According to DFT-r2SCAN, Ga3AlAs3Sb [R3m] (+3.6% shear strain between [0001] and [1-100]) (remark: without LO-TO splitting) has a highest optical phonon frequency at Γ of 343 cm-1. At the DFT-r2SCAN level, CsGaSe2 [C2/c] (P = 2 GPa) shows a longest Ga–X distance (X = first-shell neighbor) of 2.408 Å and a ΔV/V of -10.86 %.